r2SCAN ΔSCF predicts that the hafnium-nitrogen pair (Hf$_{La}$–N$_{O}$) in hexagonal La$_{2}$O$_{3}$ (space group P-3m1) (charge 0, on the O site with 4 La at 2.37 to 2.45 Å, atom: Hf with 1 N at 1.96 Å and 3 O at 2.02 Å, part of the defect) (remark: such values missed their lab check, which had only other elements; the frozen core may make Hf's shifts 10 to 20% too large) has a Hf 4f core-level binding energy shift relative to substitutional Hf on the La site in charge state +1 of -0.70 eV, an initial-state contribution to the Hf 4f core-level shift relative to substitutional Hf on the La site in charge state +1 of -0.57 eV and a final-state contribution to the Hf 4f core-level shift relative to Hf on the La site in charge state +1 of -0.13 eV.
HSE06 ΔSCF gives a Hf atom (bonded to 5 O at 1.99 to 2.08 Å and 1 Cl at 2.73 Å; bonded to the added Cl; 2.5 Å into the amorphous HfO2 from the interface) at a Si dangling bond (backed by three Si) with added Cl (charge 0; at the interface) in a stack of HfO$_{2}$-covered Si(001) (remark: atoms' shifts narrowly missed their lab check; one small model of the interface; the frozen core made Hf's shifts 21% too large in test molecules) a Hf 4f binding energy shift with respect to the same atom without the defect of -0.24 eV.